At the HSE12s level, Cd substituting for Mg in MgRh2Pt (P4/mmm) (1 in 8) shows an electronic density of states near the Fermi level (within about 0.4 eV) of 0.484 states/eV per atom.
According to CHGNet 0.3.0 (machine-learned potential), Sr8Cu7Pd (Pmm2) (middle pair) has a pair interaction energy E_int (negative values indicate attraction) of 0.036 eV.
According to HSE06, Pd2Ni(0 0 1) (I4/mmm) (21.8 Å thick film) has an electronic density of states near the Fermi level (within about 0.2 eV) of 0.303 states/eV per atom, an electron spin polarization in an energy window around EF of -30.49 % and a maximum atom-resolved spin moment of 1.351 μ_B.
According to PET-OMat-S (machine-learned potential), MnCoCuNi (Pmmm) has a MnCo2Ni–MnCu2Ni mixing energy (P4/mmm endmembers as reference) of 28.47 meV atom⁻¹.
According to HSE06, V_As (q = 0) in AlB4N4As (I-4m2) (pure-element reservoirs, 50-atom supercell) (remark: doubtful: it includes the strain energy of another functional's geometry) has a formation energy of -2.92 eV.
According to PBEsol, Se_I (site 1 of 2) in RbKPb2I6 (R3) (substitution level 1/18) (remark: doubtful: the moment doesn't fit the electron count, so bands are partly filled on this k-mesh) has a net μ_spin per cell of 0.778 μ_B and a maximum atom-resolved spin moment of 0.260 μ_B.
At the SevenNet-0 (machine-learned potential) level, LuScNiGa (I4/mmm) shows a mean atomic volume of 18.4 Å³/atom.
According to HSE06, Cu2HgSiS2Se2 (Fmm2) has a calculated smallest valence-to-conduction band gap at the same k-point of 1.343 eV.
At the LDA level, a 2D form of Bi5SbS4Te5 (Cm) (number of layers: 1) shows an E_vac − E_CBM of 4.92 eV.
At the vdW-DF2 level, SrMg2Sn2 (Cmme) shows an electronic density of states near the Fermi level (within about 0.4 eV) of 0.211 states/eV per atom.
According to mTASK, Bi_Ge (next to 3 Ge and 1 Si) in GeSi3 (Pm) (substitution level 1/8) has a calculated maximum bandgap in the neighbourhood of the Fermi energy of 0.383 eV and a calculated E_LUMO − E_HOMO of 0.000 eV.
According to PET-OMat-S (machine-learned potential), La2Ni2Sn (P4/mbm) (remark: without LO-TO splitting) has an ω_max(Γ) of 146 cm⁻¹.
According to r2SCAN, V_Sr (q = 0) in Sr2Pd4AuGa3 (P-4m2) (pure-element reservoirs, 30-atom supercell) has a formation energy of 3.44 eV.
At the r2SCAN level, H_i (q = 0) in In2Ga4AlSb7 (Imm2) (pure-element reservoirs, 28-atom supercell) shows a formation energy of 1.53 eV.
According to PBEsol, Ni2AuSn2Sb2 (R-3m) has a mean atomic volume of 19.9 Å³/atom.
According to HSE06, Te_S (site 3 of 3) in SrAg2GeS3Se (P1) (substitution level 1/12) has a calculated maximum bandgap in the neighbourhood of the Fermi energy of 1.235 eV and a calculated E_LUMO − E_HOMO of 1.235 eV.